Calculated properties

| Crystal | System | Method | Remark | Result |
|---|---|---|---|---|
| hydrogen-covered silicon (001)-2×1 surface with its in-plane lattice parameter changed by −3.0% | reaction Si3H8(g) + H* → SiH3* + Si2H6(g) (exchange with a surface group; the molecule's Si atom gives one of its own H atoms to the leaving group, and takes the surface's) at a surface Si atom, 2.22 nm² cell | transition-state theory on ωB97M-V//r2SCAN+rVV10 with a CCSD(T) cluster correction | not checked against measurements; a higher saddle may lie on the way; a lower path may exist | log10(k/s⁻¹) from the adsorbed state at 800 °C 3.5; log10(k/s⁻¹) from the adsorbed state at 1000 °C 5.0 |
| α-cristobalite SiO2(101) terminated by 4.9 non-geminal single silanol groups per nm² | reaction O-Hf(NEtMe)3* + N2H4 → O-Hf(NEtMe)2(NHNH2)* + HNEtMe (co-reactant's ligand exchange; following O-H* + Hf(NEtMe)4 → O-Hf(NEtMe)3* + HNEtMe; the grafted Hf is bonded to one O and one OH of the surface), 1.63 nm² cell | transition-state theory on r2SCAN+rVV10 | this method missed its lab check on barriers; a barrierless path may exist; a higher saddle may lie on the way; a lower path may exist | log10(k/s⁻¹) from the adsorbed state at 400 °C 4.1 |